A (001)-oriented surface of scheelite-type BaWO$_{4}$ (I4$_{1}$/a, #88) (t$_{film}$ = 12.9 Å) was studied in HSE06@PBE, where its electron affinity χ equals 1.87 eV. SnSi$_{2}$CGe$_{2}$ (Imm2, #44) was studied in PET-OMat-S (machine-learned potential), where its B$_{0}$ equals 81 GPa. Within MACE-MPA-0+D3(BJ) (machine-learned potential), Ba$_{2}$N$_{2}$C$_{2}$S$_{2}$ICl (Pm, #6) is found to have a B$_{0}$ of 30 GPa. Ga$_{2}$AlAsSb$_{2}$ (Imm2, #44) was studied in r2SCAN meta-GGA, where its atomic volume equals 26.9 Å³ per atom. A (11-20) slab of GaVC2 (P6_3mc) (8.3 Å thick) was studied in PET-OMAD-S (machine-learned potential), where its surface energy γ equals 1.97 J/m2. A (10-10)-oriented surface of HfTa$_{2}$C$_{3}$ (P-3m1, #164) (t$_{film}$ = 11.0 Å) was studied in DFT (PBEsol), where its surface energy γ equals 4.07 J/m2. The (110) surface of ScAg2Al (Fm-3m) (4.6 Å film) was studied in DFT (PBEsol), where its mean nearest-neighbour distance equals 2.734 angstrom, its vertical distance between the film's topmost and bottommost nuclei equals 2.396 angstrom and its shortest interatomic contact equals 2.717 angstrom. A 2D sheet of MoSTe (P6$_{3}$mc, #186) (2 ML) was studied in DFT-LDA (remark: doubtful), where its electron affinity χ equals 3.59 eV.